Computed values

r2SCAN, with independent particles run on perovskite SrFeO3 finished: film's extinction coefficient k at 248 nm = 0.44, film's refractive index n at 248 nm = 1.36